First-principles data

Ru₂CuAl in Fm3̄m by RPA@r²SCAN → E_form -0.06 eV atom⁻¹
Lu₂InGe in Amm2 by r²SCAN+SOC → E_form -0.67 eV atom⁻¹
IrCu₃ in Pmmm by PET-OMAD-S (machine-learned potential) → E_form 0.12 eV atom⁻¹
CsAuMgTe₂ in Cmme by hybrid DFT (HSE06) → E_form -0.91 eV atom⁻¹
Al₄AsSbBi₂ in P2/m by DFT (r2SCAN) → E_form 0.06 eV atom⁻¹
MoNiGe₂ in P4mm by DFT (r2SCAN) → E_form 0.18 eV atom⁻¹
CoIn in Pm3̄m by DFT (PBEsol) → E_form 0.12 eV atom⁻¹
In₄AuSb₂As₃ in Imm2 by DFT-LDA (remark: doubtful: it includes the strain energy of another functional's geometry) → E_form -0.03 eV atom⁻¹
Cu₂InGaTe₄ in I4̄ by rVV10 (remark: doubtful: it includes the strain energy of another functional's geometry) → E_form -0.22 eV atom⁻¹
ScTaTi2P2 in I4mm by DFT (r2SCAN) → E_form -1.09 eV atom⁻¹
Mg₂NiAg₃ in R3̄m by DFT (r2SCAN) → E_form 0.01 eV atom⁻¹
TaNbAs₂ in Pc by PET-OMAD-S (machine-learned potential) → E_form -0.67 eV atom⁻¹
Sc₂TeS in R3m by BEEF-vdW → E_form -1.51 eV atom⁻¹
VMo₅Al₂ in P4̄m2 by SevenNet-0 (machine-learned potential) → E_form -0.25 eV atom⁻¹
YNbS₄ in P2/c by DFT (r2SCAN) → E_form -1.58 eV atom⁻¹
Lu₂Rh₃Ge in R3̄m by optB88-vdW → E_form -0.90 eV atom⁻¹
NaPN₂ in Fd3̄m by DFT (PBEsol) (remark: doubtful) → E_form -0.48 eV atom⁻¹
Ta₂Ga₅Co in C222 by DFT (PBEsol) (remark: doubtful: it relaxed to a cell whose proportions differ from the given one's by over 8%) → E_form -0.16 eV atom⁻¹
Rb₂SrSe₂O₈ in R3̄m by hybrid DFT (HSE06) → E_form -1.57 eV atom⁻¹
lithium niobate-type MgTiO₃ by RPA@r²SCAN → E_form -3.17 eV atom⁻¹; vs measured: MgTiO3 (geikielite, R-3): formation enthalpy = -1572.6 kJ/mol (298.15 K)
HfTa₅C₆ in P3̄m1 by DFT (r2SCAN) → E_form -0.82 eV atom⁻¹
Pb2SSe in R-3m by PET-OMAD-S (machine-learned potential) → E_form -0.54 eV atom⁻¹
PbSnSSe in R3m by SCAN (remark: doubtful: it includes the strain energy of another functional's geometry) → E_form -0.47 eV atom⁻¹
MoVC in P2₁/m by DFT-LDA → E_form -0.36 eV atom⁻¹
CaPdCu4 in F-43m by DFT (PBEsol) → E_form -0.20 eV atom⁻¹
SmIr₂Sn₂ in I4/mmm by DFT (PBEsol) → E_form -0.43 eV atom⁻¹
SrYZn₂Ga₂ in P3̄m1 by hybrid DFT (HSE06) (remark: doubtful: it includes the strain energy of another functional's geometry) → E_form -0.54 eV atom⁻¹
SnGe8C in R3m by SCAN+rVV10 → E_form 0.33 eV atom⁻¹
YCsO₂ in P6₃/mmc by MACE-MPA-0 (machine-learned potential) → E_form -2.56 eV atom⁻¹
Au₇Si in Fm3̄m by MACE-MPA-0 (machine-learned potential) → E_form 0.10 eV atom⁻¹
SrYLiSe₃ in Cmcm by DFT (PBEsol) → E_form -1.82 eV atom⁻¹
RhCuAl₃ in I4mm by MACE-MPA-0 (machine-learned potential) → E_form -0.47 eV atom⁻¹